Calculated properties

According to transition-state theory on CCSD(T)//PBE0-D3(BJ), the gas-phase reaction SeH(tBu) → SeH2 + Me2C=CH2 (remark: not checked against measurements) has a log10 of the high-pressure rate constant in s⁻¹ (200 °C) of -11.1, a log10 of the high-pressure rate constant in s⁻¹ (300 °C) of -6.7 and a log10 of the high-pressure rate constant in s⁻¹ (400 °C) of -3.6.
At the B3LYP-D4/C-PCM level, the fourth transition state in the aqueous cleavage of the Zr-O bond of Zr(OH)3-OSi(OH)3 (a cluster model of a silicate of Zr) by H2O2 (keeping its O-O bond) (3 further explicit waters, etchant at 1 mol/L, a path on which the metal first binds the new group; at this point: Zr-O breaks) shows a Zr-O distance (bond to the leaving group) of 3.049 Å and a magnitude of the imaginary frequency of 97 cm-1.
According to HSE06, Cr on Te's site in free-standing monolayer 2H-MoTe2 (remark: a hybrid suits the metal reservoir poorly; not checked against measurements) has a formation energy when neutral (from bcc Cr and solid Te) of 2.77 eV.
According to r²SCAN, polar orthorhombic (Pca21) ZrO2 with Er on 18.8% of the cation sites and compensating vacancies on 4.69% of the O sites (σ = 0, Zr26Er6O61 SQS (one configuration), monodomain, direction 1 = longest axis, direction 3 = +P defined from the fluorite structure) (remark: not checked against measurements; the polar phase is strongly distorted; a more distorted form of the stress-free polar phase is lower) has a piezoelectric constant e33 of 0.09 C/m², a piezoelectric constant e31 of 0.71 C/m², a piezoelectric constant e32 of -0.26 C/m², a piezoelectric constant e15 of 0.23 C/m² and a piezoelectric constant e24 of 0.83 C/m².
At the ωB97M-V//r²SCAN+rVV10 level, the reaction Mo(cht)(CO)3 → Mo(cht)(CO)2* + CO (Mo(cht)(CO)3 = tricarbonyl(cycloheptatriene)molybdenum) at a full inhibitor layer of (dimethylamino)trimethylsilane (bound by SiMe3(NMe2) + H* → SiC3H9* + C2H7N; 2.8 per nm²) on amorphous SiO2 with 4.1×10¹⁴ OH/cm² (surface cell area 1.45 nm²) (remark: not checked against measurements; one patch of a glass that a learned potential made; the slab has a lower form) shows a reaction energy (from the separated reactants to the separated products) of 1.05 eV.
According to DD-PBE0 on HSE06 geometries, a Ga_N center in hexagonal gallium nitride (charge -1, spin 1/2, about Cs symmetry, nucleus: Ga with 3 N at 1.97 to 1.98 Å and 1 Ga at 2.20 Å, 2.2 Å from the atom with the most spin) has a quadrupole coupling eQVzz/h of ⁶⁹Ga of -27.2 MHz and a net spin on the atom (in its Voronoi cell) of 0.013 electrons.
According to rev-vdW-DF2, CO_ads on iridium (111) has a zero-point energy change on adsorption of 0.09 eV, a net Bader charge on the adsorbate of -0.11 e, a work function change on adsorption (one adsorbate per 1.03 nm²) of 0.06 eV and a highest harmonic wavenumber of the adsorbate of 2010 cm-1.
At the HSE06 ΔSCF on r²SCAN+rVV10 geometries level, a surface Si atom (bonded to 3 N and H; 0.3 Å below the adsorbate-free surface's top heavy atom) beside intact adsorbed SiH4 on bare (0001)-oriented β-Si3N4 surface (adsorbed at an areal density of 0.67/nm²) (remark: its lab check passed, but had no case like this; the surface is metastable, as it has a lower form; at best metastable, as a reacted form is lower) shows a core-level Si 2p3/2 binding energy (from the vacuum level of the adsorbate-free surface, calibrated to one measured line) of 107.00 eV and a core-level Si 2p3/2 binding-energy shift (relative to the substrate's own line) of 0.19 eV.
At the unimolecular rate theory on ωB97M-V//PBE0-D3(BJ) level, gaseous CH3NCH2 (N2 bath gas at 100 Pa, reactant at 10 Pa) (remark: this method missed its lab check on main-group rates; faster routes may be missing) shows a log10 of an upper bound on the total one-step unimolecular decomposition rate in s⁻¹ (100 °C) of -25.5, a log10 of an upper bound on the total one-step unimolecular decomposition rate in s⁻¹ (200 °C) of -16.8, a log10 of an upper bound on the total one-step unimolecular decomposition rate in s⁻¹ (300 °C) of -11.3, a log10 of an upper bound on the total one-step unimolecular decomposition rate in s⁻¹ (400 °C) of -7.4 and a temperature at which an upper bound on the total one-step unimolecular decomposition rate reaches 0.01 s⁻¹ of 630 °C.
According to TASK on r²SCAN geometries, crystalline Si3Ge (P-4m2) with 7.5×10²⁰ cm⁻³ of As impurities at 2.08% Si-site occupancy (ordered alloy, periodic array of neutral dopants, site beside 2 Si and 2 Ge, at the undoped r2SCAN lattice, site symmetry mm2, no spin-orbit coupling) (remark: the same calculation in HSE06 missed its lab check; another form is close in energy, and other methods may prefer it; the sampled k-points may miss some valleys) has an optical effective mass (undoped host with as many electrons in jellium) of 0.432 m_e and a unscreened plasma energy (undoped host with as many electrons in jellium) of 1.55 eV.
According to ωB97M-V//ωB97X-D3(BJ), the gas-phase dissociative ionization e⁻ + SiMe2(SiMe3) → SiMe2⁺ + SiMe3 + 2 e⁻ (remark: not checked against measurements) has a thermochemical threshold energy at 0 K of 10.00 eV.
According to ωB97M-V//ωB97X-D3(BJ), gaseous TiCl(NH2)2 (name: diamidochlorotitanium) (remark: not checked against measurements) has a vertical ionization energy of 7.58 eV, an adiabatic ionization energy of 7.37 eV and a vertical electron affinity of 0.12 eV.
At the ωB97M-V/SMD//B3LYP-D4 with 12 explicit outer waters plus a DLPNO-CCSD(T) correction found without them level, the formation of the [AuCl3(OH)]⁻ anion by H⁺ release from aqueous [AuCl3(H2O)] (remark: the same calculation in ωB97M-V/SMD missed its lab check; the method's mean absolute error on like measurements is 1.9 log units) shows a pKa at 25 °C of 0.6.
At the GGA-PBEsol level, the (243) face of scandium trialuminide (L12 structure, unreconstructed, vicinal to (111), second lowest-energy edge termination in PBEsol at midway chemical potentials, whose least coordinated atom is Al with 6 neighbours, with 0.33 fewer Sc atoms per period than the crystal and its terraces would have) (remark: not checked against measurements) shows a surface energy (chemical potentials midway between the pure elements' limits) of 1.66 J/m2.
At the rev-vdW-DF2 level, the band of the antisymmetric deformation of CH3 bonded to N (the higher in wavenumber of 2 such; 3 modes per cell) at the reacting site after the step Si-H* + Hf(NEtMe)4 → Si-Hf(NEtMe)3* + HNEtMe on H–Si(111) (one Si–H bond per surface Si) (1.2 nm² surface cell) (remark: the product may have lower forms) shows a harmonic wavenumber (intensity-weighted mean) of 1456 cm-1.
According to HSE06-D3(BJ)//r²SCAN+rVV10, the reaction O-H* + Ru(tmm)(CO)3 → O-Ru(CO)3(tmm·H)* (Ru(tmm)(CO)3 = tricarbonyl(trimethylenemethane)ruthenium) at a full inhibitor layer of ethanol (bound by EtOH + OH* → C2H5O* + H2O; 4.1 per nm²), less one molecule per cell, on amorphous TiO2 with 4.1×10¹⁴ OH/cm² (surface cell area 1.46 nm²) (remark: not checked against measurements; one patch of a glass that a learned potential made) has a transition-state energy (relative to the separated reactants) of 0.90 eV, an activation barrier (from the adsorbed state) of 1.65 eV, a shift of the transition-state energy by the inhibitor (inhibited less uninhibited surface, each at its best site) of 0.68 eV and a reaction energy (from the separated reactants to the adsorbed products) of -0.41 eV.